DFT results

Q: What does PBEsol on HSE06 geometries give for an O vacancy (charge 0; 3.9 Å into the amorphous SiO2 from the interface; nearest its centre are Si at 1.2 Å, Si at 1.2 Å and O at 2.4 Å) in a stack of SiO2 on (001)-oriented Si (remark: atoms' shifts narrowly missed their lab check; one small model of the interface)?
A: The initial-state contribution to the defect-induced Si 2p binding-energy shift ΔEB, averaged over 2 atoms at a distance of 1.2 Å from the defect center is 0.03 eV, the average initial-state O 1s BE shift due to the defect for the 3 atoms in the lower-valued of 2 groups 2.4 Å from its center is 0.03 eV, the mean defect-induced chemical shift of the oxygen 1s binding energy (initial state, 2 atoms, higher-valued of 2 environments at 2.4 Å from the defect centre) is 0.09 eV, the defect-induced initial-state O 1s core-level shift for one atom 2.5 Å from the defect center is 0.11 eV, the defect-induced initial-state Si 2p core-level shift for one atom 3.3 Å from the defect center is 0.02 eV and the defect-induced initial-state O 1s core-level shift for one atom 3.3 Å from the defect center is 0.00 eV.